Calculated properties

- (11-20) LaZnSi surface (P63/mmc), 4.2 Å film: HSE12s calculated band gap 0.00 eV
- Sr2Ba3CdPb2Te8 (C2/m): SevenNet-l3i5 (machine-learned potential) ΔEf -1.24 eV per atom
- (100) RhCo5Ni2 surface (Pmmn), 4.0 Å film: DFT (r2SCAN) (remark: doubtful) spin polarization near the Fermi level -66.58 %
- YB6 (Pm-3m), Ir replacing Y, 1 in 4: DFT-PBEsol length of lattice vector a 4.104 Å, mean dopant–neighbour distance over the 24 closest atoms 3.038 Å, change in cell volume per atom 1.980 %
- (100) GaAl2As3 surface (Pmn21), 4.0 Å film: HISS calculated band gap 2.78 eV
- Hg2ZnSeTe2 (P3m1), neutral Se-on-Hg antisite (next to 4 Te), 24-atom cell: DFT (r2SCAN) average outward movement of the atoms coordinating the defect site 0.022 Å, maximum host-atom displacement Δr_max 0.772 Å
- Hf5TiC2N4 (P-3m1), neutral Hf vacancy (site 2 of 3), 36-atom cell: DFT (r2SCAN) average outward movement of the atoms coordinating the defect site 0.119 Å, maximum host-atom displacement Δr_max 0.134 Å
- (001) RbTiSe2 surface (C2/c), 8.3 Å film: hybrid DFT (HSE06) ionization potential 4.92 eV
- Ga5N2P2Sb (R3m): r2SCAN+SOC (remark: doubtful) average DOS within approximately ±0.2 eV of the Fermi level 0.154 states/eV per atom
- Cs2Ba3Cu2Sb2S10 (P-1): hybrid DFT (HSE06) calculated max. energy gap near EF 2.545 eV, calculated energy separation between the highest filled and lowest empty states 2.545 eV
- D019 WIr3, Pt replacing Ir, 1 in 18: r2SCAN+SOC average DOS within approximately ±0.4 eV of the Fermi level 0.590 states/eV per atom
- In3AlAs2Sb2 (P3m1), Te substituting for Sb (site 2 of 2), 1 in 8: AM05 (remark: doubtful: it includes the strain energy of another functional's geometry) substitutional energy -0.02 eV
- (110) NbRu2RhAl2 surface (P4mm), 6.5 Å film: DFT (r2SCAN) average nearest-neighbour interatomic distance 2.570 Å, film thickness (nucleus to nucleus) 4.609 Å, shortest interatomic distance 2.521 Å
- (101) Ca4La2As3O2 surface (I4/mmm), 8.9 Å film: DFT (r2SCAN) work function 2.36 eV
- (001) RuAl2 surface (I4/mmm), 4.2 Å film: AM05 work function 2.91 eV
- (010) ordered AgCl0.5Br0.5 surface (Fmm2), 17.7 Å film: DFT-PBEsol calculated minimum direct band gap 1.454 eV
- Ba2YO3F (P4/nmm): HSE12s calculated band gap 5.19 eV
- CaLaPt4 (F-43m), Pd replacing Pt, 1 in 16: DFT (r2SCAN) length of lattice vector a 7.742 Å, mean dopant–neighbour distance over the 6 closest atoms 2.738 Å, change in cell volume per atom 0.009 %
- (001) AuAl surface (P4/nmm), 15.8 Å film: WC work function 4.31 eV
- Ti4MoC4N (R-3m), S replacing N, 1 in 4: DFT (r2SCAN) substitutional energy 2.43 eV
- CaMn4Al8 (I4/mmm), neutral Al-on-Mn antisite defect, 26-atom cell: hybrid DFT (HSE06) (remark: not the ground state; doubtful) average DOS within approximately ±0.4 eV of the Fermi level 0.331 states/eV per atom
- Zr4RuRh (P4/mmm): DFT (LDA) average DOS within approximately ±0.2 eV of the Fermi level 0.829 states/eV per atom
- In3Ga4P6As (Cm), neutral In vacancy (site 3 of 3), 28-atom cell, from the pure elements: DFT-PBEsol (remark: doubtful) E_form 3.97 eV
- Zn2HgS3 (P1): PET-MAD-S 1.6+D3(BJ) (machine-learned potential) (remark: doubtful: the cell and its end members may not have kept one structure) ΔE_mix vs. P3221 HgS and P3221 ZnS 47.62 meV atom⁻¹
- (110) ordered CoGa0.8Al0.2 surface (P4/mmm), 4.0 Å film: HSEsol calculated band gap 0.00 eV
- YbGa (Pm-3m), (110) surface, 10.0 Å film: DFT (r2SCAN) (remark: doubtful: two programs disagree under PBEsol) surface formation energy 0.87 J/m^2
- (10-10) TaCrAlC surface (P63mc), 7.7 Å film: AM05 calculated band gap 0.00 eV
- MgCu6Si2 (P4/mmm): DFT-PBEsol average DOS within approximately ±0.4 eV of the Fermi level 0.292 states/eV per atom
- (100) Co2Pt surface (Pnma), 10.3 Å film: HSE03 (remark: doubtful: the cells may be in different spin or electronic states, so their differences needn't come from the stated change) magnetic moment 1.53 μ_B/atom
- CaSnTeO6 (P312): DFT-PBEsol mh* (harmonic average over directions) 3.447 m_e
- Zr4Mn (I4/m): v2-sregTM average DOS within approximately ±0.2 eV of the Fermi level 1.050 states/eV per atom
- Ag12CuIn3 (P4/mmm): HISS (remark: doubtful) average DOS within approximately ±0.4 eV of the Fermi level 0.259 states/eV per atom